Compound  Symmetry  Functional  Volume per atom [Å^3/atom]
O21 Sr7 Ta4 V2  R32, no. 155  r2SCAN meta-GGA  12.8
SF2  P42/mnm  r2SCAN meta-GGA  22.8